DFT results

compound; symmetry; system; functional; remark; result; experimental value
Fe2NiZnC; P4/mmm; on the lattice of Fe2NiZnN; PBEsol+DMFT; -; "maximum dynamically screened moment of a d shell in the paramagnetic state 1.133 μB; largest instantaneous d-shell magnetic moment 1.977 μB; quasiparticle mass renormalization 2.783"; -
SnS2 (stannic sulfide); Fd-3m; +2.4% shear strain between [001] and [110]; HSE06; -; "theoretical Eg (direct) 2.202 eV; hole eff. mass (directional harmonic avg.) 0.813 m_e; ΔE vs. the undeformed cell 1.585 meV per atom; shear stress 0.910 GPa"; unstrained SnS2 (CdI2 type (C6), P-3m1): smallest direct gap = 2.88 eV (direct transition, optical absorption)
LuSe5; Cmcm; at 1.5 GPa; HSE06+D3(BJ); -; average DOS within approximately ±0.4 eV of the Fermi level 0.322 states/eV per atom; -
FePtO4; Imm2; -; PBEsol; -; formation energy per atom -0.94 eV per atom; -
C6H12N4O8Si; P-1; -; PBEsol; -; theoretical energy band gap 3.34 eV; -
Mo6SnSi; P4/mmm; -; HSE06; -; bulk modulus 246 GPa; -
Mg5RhAg; P4/mmm; -; PET-OMAD-S (machine-learned potential); -; lowest q = 0 optical phonon frequency ν_opt (minus sign if imaginary) 85.66 cm⁻¹; -
Sc2Rh4ZnSn; R-3m; -; PET-OMat-S (machine-learned potential); -; lowest q = 0 optical phonon frequency ν_opt (minus sign if imaginary) 107.4 cm⁻¹; -
GeF4 (tetrafluorogermane); I-43m; -; AK13; -; "threshold energy for strong absorption (10 per micrometer) 8.192 eV; reflectance R at λ = 589 nm 1.751 %; index of refraction at 589 nm 1.305; extinction coefficient κ (λ = 589 nm) 0.000; index of refraction at 193 nm 1.388; extinction coefficient κ (λ = 193 nm) 0.000"; -
MgMnF6; P312; -; vdW-DF-cx; -; net spin moment 0.38 μ_B/atom; -
Cs3TaSe4; I-42m; -; GLLB-SC; -; hole eff. mass (directional harmonic avg.) 2.383 m_e; -
MgBe2S3; Cc; -; HSE06+BSE; -; "reflectance R at λ = 589 nm 16.80 %; index of refraction at 589 nm 2.389"; -
Ta2WVTe8; P3m1; -; rev-vdW-DF2; doubtful; net spin moment 0.07 μ_B/atom; -
Np4O4IBr3; I4mm; -; LDA+U; -; net spin moment 1.33 μ_B/atom; -
PdNi2Ag2In; P3m1; -; PBEsol; -; average DOS within approximately ±0.2 eV of the Fermi level 0.603 states/eV per atom; -
Cs2Ca2H2Cl3F; Cmcm; -; PBEsol; -; "hole eff. mass (directional harmonic avg.) 1.505 m_e; G_VRH 18.04 GPa; Young's modulus (Voigt–Reuss–Hill average) 44.91 GPa; frequency of the highest optical mode at Γ in the computed cell 1240 cm⁻¹; total energy with respect to the Fmmm-ordered phase -0.168 meV per atom; polycrystalline Poisson's ratio ν (Hill average) 0.244"; -
Ba2CoCuN; P4/mmm; on the lattice of Ba2CoAuN; HSE06; doubtful; net spin moment 0.01 μ_B/atom; -
C4H11NO2Te; Pmn21; -; TPSS; doubtful: it includes the strain energy of another functional's geometry; formation energy per atom -0.19 eV per atom; -
V2Mn3CoGe2; R3m; -; PBEsol; -; lowest q = 0 optical phonon frequency ν_opt (minus sign if imaginary) 157.2 cm⁻¹; -
Zr3Pt2NiGe3; P3m1; -; r²SCAN; -; hole eff. mass (directional harmonic avg.) 0.479 m_e; -
PbTaNbV2O11; R3m; +1% biaxial strain in the (0001) plane; PBEsol; -; "hole eff. mass (directional harmonic avg.) 1.879 m_e; ΔE vs. the undeformed cell 1.599 meV per atom; average in-plane stress (tensile positive) 1.912 GPa"; -
CH7P7O4; Pc; -; HSE06+D3; -; "theoretical density 1.772 g cm⁻³; ⟨dNN⟩ 1.480 Å; unit cell dimension a 3.755 Å; unit-cell parameter b 8.735 Å; length of lattice vector c 17.29 Å; lattice parameter β (conventional cell) 97.52 degrees"; -
HfAg5; P4/mmm; -; MACE-MPA-0 (machine-learned potential); -; cell volume per atom 18.7 Å3/atom; -
Fe2RuNi2Cu; C2; spins parallel; HSEsol; -; theoretical energy band gap 0.00 eV; -